zinc-blende Ge0.5Si0.5, rhenium-for-silicon substitution (Re_{Si}) by hybrid DFT (HSE06) (remark: unreliable, as a larger cell changes the relaxation energy greatly) => d_FC (electron capture, initial charge state 0) 0.12 eV
ZrF4 in amorphous form, reaction Zr* + 4 F* + Zn(C2H5)2(g) → Zr vacancy + ZrF3(C2H5)(g) + ZnF(C2H5)(g) at a top Zr atom (originally bonded to 6 F), 1.39 nm² slab cell by ωB97M-V//r2SCAN+rVV10 (remark: r2SCAN+rVV10 missed its lab check on which materials etch; one site of one small amorphous model) => overall reaction energy per atom removed 4.12 eV
Si dangling bond backed by C_2O in the interface region of SiO2 on the 3C-SiC(001) substrate, 0.8 Å into the 3C-SiC from interface 1, total charge 0, reaction: Si• + HF → Si-F + H by HISS (remark: one path at one site in one model; the released atom ends up bonded, not free; not checked against measurements) => relative energy of the initial state (zero: separated neutral dangling bond and HF gas molecule) -0.20 eV, apparent activation energy relative to the separated neutral dangling bond and gas-phase HF 1.41 eV
monoclinic indium gallium zinc oxide [P2/m, No. 10], vacancy-nitrogen pair (V_{In}–N_{O}), Ga and Zn ordered in rows, charge +1, spin 1/2, on the In site with 6 O at a mean 2.19 Å and the O site with 1 Ga and 3 In at a mean 2.15 Å, about C1 symmetry, nucleus: O with 1 N at 1.37 Å and 2 In at 2.21 to 2.26 Å, 1.37 Å from the atom with the most spin by hybrid DFT (HSE06) => smallest-magnitude principal value of the ¹⁷O hyperfine tensor 4.10 MHz, principal component of A(¹⁷O) with the second-largest magnitude 7.01 MHz, ¹⁷O A-tensor eigenvalue of largest magnitude -70.4 MHz, A_iso^core(¹⁷O) 18.8 MHz
HCl* + * → Cl* + H* on Al-terminated Ni2Al3(10-11), with * a surface site by harmonic transition-state theory on r2SCAN+rVV10//rev-vdW-DF2 (remark: the same calculation in rev-vdW-DF2 missed its lab check on barriers) => log10(k_f/s⁻¹) at 200 °C 12.3, log10(k_f/s⁻¹) at 300 °C 12.2, log10(k_f/s⁻¹) at 400 °C 12.2, log10 of the reverse rate coefficient in s⁻¹ per surface site at 300 °C, for unit coverages of the reacting species -7.4, log10 of the reaction probability per incident gas molecule at 300 °C -0.1
HCO(ads) → CO(ads) + H(ads) on the Ir(100) surface by RPBE//rev-vdW-DF2 (remark: the saddle is mainly another motion than the bond's breaking) => activation energy from the adsorbed reactant 0.41 eV
CdS:Br (wurtzite, P6₃mc) with Br replacing 2.78% of the S atoms (5.5×10²⁰ cm⁻³), ordered neutral dopants, r2SCAN+rVV10 lattice parameters of the pristine host, spin-orbit coupling neglected by DFT (r2SCAN) (remark: the same calculation in HSE06 missed its lab check) => absorption-edge blueshift of the pristine host in the rigid-band approximation (RBA) at equivalent electron doping 1.090 eV, m*_e,opt of the undoped host in the RBA at matched carrier density 0.375 m₀, bare plasma frequency ω_p of the pristine host under rigid-band n-type doping to the same carrier density 1.43 eV
tetragonal tantalum monoarsenide [I41md, No. 109], isolated 1.17 nm thick (001) slab, 8 atomic planes, different top and bottom terminations (top: Ta), ordered array of 8.4 F adatoms per nm² on the upper surface, at 300 K, current flow in the poorer-conducting in-plane ⟨100⟩ direction by DFT (r2SCAN) (remark: not checked against measurements) => ballistic Landauer conductance per width 2.77 G₀/nm, ballistic conductance per unit cross-sectional area 0.183 ×10¹⁵ S/m², ballistic conductance per unit area relative to bulk 4.49, conductivity normalised by its bulk value at the same constant τ 2.84
amorphous In-Ga oxide (In:Ga = 1:5), Ga atom (with a share of the trapped electrons; neighbours O at 1.85, 1.91 and 1.98 Å; nearest metal Ga at 2.44 Å; 4.99 Å from the defect) at interstitial H (charge -1; as a hydroxyl; nearest metals Ga at 2.6 Å, Ga at 2.6 Å, Ga at 2.7 Å, Ga at 2.8 Å and Ga at 3.0 Å) by DFT (r2SCAN) (remark: not checked against measurements; a learned potential made the glass; metals trap two of the electrons, and in HSE06 such forms are almost never as stable as charge +1; includes a lasting rearrangement of the glass; without the cell's charged background, about 0.2 eV higher per unit of positive charge; with the core hole its sign may differ) => initial-state gallium 1s core-electron binding energy minus its mean value in the film without defects 0.40 eV, initial-state ΔBE(Ga 1s) vs. the same atom without the defect -0.03 eV
clean Cu(100), ordered monolayer of the phosphonic acid C6H2F5O3P (R-PO(OH)2 → RPO3H* + ½ H2, R = pentafluorophenyl), Γ = 3.94 molecules nm⁻², 2/cell by rev-vdW-DF2 (remark: this kind of calculation missed its lab check) => coating thickness t (highest atom of the surface before coating to highest atom of the monolayer, H ignored) 8.3 angstrom
TaB2 [P6/mmm], C trapped at a vacancy of Ta by r2SCAN+rVV10 on rescaled r2SCAN geometries (remark: not checked against measurements; the real crystal is probably full of vacancies, unlike this ideal one) => log₁₀ c_v for 50% C trapping at 100 °C (c_v in vacancies per host atom) -15.4, log₁₀ c_v for 50% C trapping at 400 °C (c_v in vacancies per host atom) -9.1, log₁₀ c_v for 50% C trapping at 800 °C (c_v in vacancies per host atom) -6.1
lanthanum-doped ZrO2, antipolar orthorhombic phase (Pbca), 6.25% of cation sites doped, 1.56% of oxygen sites vacant as compensation, -3% biaxial strain relative to the polar phase's (111) plane, lowest-energy orientation for this phase, one Zr30La2O63 SQS cell by DFT (LDA) (remark: not checked against measurements) => short lattice constant of the pseudocubic cell 4.962 angstrom, b_pc (a_pc ≤ b_pc ≤ c_pc) 5.013 angstrom, pseudocubic long-axis length 5.180 angstrom
M-phase (P21/c) HfO2 (-111) film with 6 layers of metal ions and vacuum on both sides, bare, defects per 44 Å²: 2 Y on Hf and 1 V_O, dopant position: cation layer 1 (surface) by LDA on r2SCAN+rVV10 geometries (remark: the same calculation in r2SCAN+rVV10 missed its lab check) => ΔE_seg of Y from the middle of the slab (favorable if < 0) -1.164 eV per Y
HI adsorbed on Rh(111) precovered with 1.9 (Cp) per nm², 1.57 nm² cell by r2SCAN+rVV10//rev-vdW-DF2 (remark: the same calculation in rev-vdW-DF2 missed its lab check on clean surfaces; an adsorbed state may be short-lived; the clean surface was searched harder than the layer; the slab's lower magnetic state isn't used; the clean surface's cell may differ in width) => shift in adsorption energy vs. the clean surface (positive if weaker) 0.15 eV
V_O + N near the interface of a-HfO2 on a-InGa3Zn2O8, a-HfO2 side of interface 1, d = 0.2 Å by hybrid DFT (HSE06) (remark: one site in one model; shallow levels aren't counted; includes a wider rearrangement of the stack; a more oxidized form may be more stable) => stable charge state at the a-InGa3Zn2O8 VBM 5 e
amorphous InGaO_x (In/Ga = 2/1), In atom (bonded to 6 O; to 4 O without the defect; 2.80 Å from the defect) at interstitial H (charge +1; as a hydroxyl; nearest metals In at 2.6 Å, In at 2.8 Å, In at 2.8 Å, Ga at 3.3 Å and In at 3.6 Å) by DFT (r2SCAN) (remark: such values missed their lab check, which had only other elements; a learned potential made the glass) => ¹¹⁵In quadrupolar coupling constant C_Q -191 MHz, asymmetry parameter of the nuclear quadrupole interaction 0.73
the aqueous cleavage of the Ge-N bond of GeF3-NHGe(OH)3 (a cluster model of the oxidised surface of a nitride of Ge) by OH⁻, 3 further explicit waters, etchant at 1 mol/L, an alternative to the lowest path found, associative path by ωB97M-V/SMD//B3LYP-D4 (remark: this method missed its lab check; rough, as a constrained structure stands in for a saddle) => Gibbs free energy barrier at 25 °C (largest rise from the reactants or any preceding minimum) 44.5 kJ mol⁻¹
amorphous Al2O3 film on amorphous InGaZnO4, O vacancy with 2 N in place of 2 O beside it (charge +6; 0.1 Å into the amorphous Al2O3 from the interface; nearest its centre are N at 0.4 Å, N at 0.9 Å and Al at 2.3 Å) in a stack by PBEsol on HSE06 geometries (remark: atoms' shifts narrowly missed their lab check; one small model of the interface; includes a wider rearrangement of the stack; an unsure alignment; atoms move off their sites) => defect-induced initial-state Al 2p core-level shift for one atom 3.6 Å from the defect center 1.70 eV, defect-induced initial-state Al 2p core-level shift for one atom 3.7 Å from the defect center 1.11 eV, defect-induced initial-state Zn 2p core-level shift for one atom 3.7 Å from the defect center 1.00 eV, defect-induced initial-state O 1s core-level shift for one atom 3.7 Å from the defect center 1.01 eV, defect-induced initial-state O 1s core-level shift for one atom 3.8 Å from the defect center 0.61 eV, defect-induced initial-state Ga 2p core-level shift for one atom 3.9 Å from the defect center 0.94 eV
4H-SiC(0001), with one H on each top Si atom, etch step (*C)3Si• + C2F6(g) → (*C)3SiF + CF3(CF2)(g) (the dangling bond taking F from C2F6), 0.98 nm² cell by HSE06-D3(BJ)//r2SCAN+rVV10 with a ωB97M-V cluster correction (remark: r2SCAN+rVV10 missed its lab check on barriers; on the hexagonally stacked one of this polytype's two terraces; semilocal DFT tends to lower or remove radicals' barriers) => energy barrier from the adsorbed reactants to the transition state 1.17 eV, E(TS) − E(separated reactants) 1.00 eV, reverse barrier from the adsorbed products 2.59 eV, effective barrier (largest energy rise from an earlier to a later state along the pathway, including desorption) 1.17 eV
beta-gallia, iridium-for-gallium substitution (Ir_{Ga}), charge +1, spin 1/2, on the Ga site with 6 O at a mean 2.00 Å, about Cs symmetry, nucleus: Ga with 4 O at 1.82 to 1.91 Å, 3.36 Å from the atom with the most spin by hybrid DFT (HSE06) => C_Q(⁶⁹Ga) 22.2 MHz, nuclear quadrupole coupling asymmetry η 0.10, Voronoi atomic spin population ρ 0.005 electrons, spin-up minus spin-down s occupation in the atom's PAW sphere 0.002 electrons, p-projected spin magnetization within the atom's PAW sphere 0.004 electrons, N_d↑ − N_d↓ in the atom's PAW sphere 0.001 electrons
H-passivated Si(111) surface with one H per top-layer Si, ordered monolayer of the alkene C13H24 (Si-H* + R-CH=CH2 → Si-CH2CH2R*, R = undec-10-enyl), Γ = 3.91 molecules nm⁻², 2/cell by rev-vdW-DF2 => tail gauche bond count 0 per cell, average number of bonds to the surface 1 per molecule, mean molecule–substrate carbon–silicon bond distance 1.92 angstrom
ferroelectric orthorhombic zirconium oxide, lanthanum-for-zirconium substitution (La_{Zr}) by DD-RSH-CAM (remark: less sure for a partly filled d or f shell; this method missed its lab check) => (1-/1+) level's depth below the conduction band minimum 4.84 eV
Ru(0001)-(2×2)-O (hcp hollow, 1/4 ML), band of the symmetric C-H stretch of CH3 bonded to C (one mode per cell) at the reacting site after the step ZnEt2 → ZnEt* + Et*, 1.0 nm² per periodic cell by DFT-PBEsol (remark: not checked against measurements; the product may have lower forms) => IR intensity per cell from the dynamic dipole normal to the surface 15 km/mol
β-Si3N4(10-10) with 4.5 NH2 and 4.5 NH per nm², after adsorbing 6.0 HCl per nm², 1.32 nm² slab cell by RPBE//r2SCAN+rVV10 => vacuum level offset between the modified and unmodified surfaces (modified minus unmodified), referenced to the bulk-like region of the slab 1.16 eV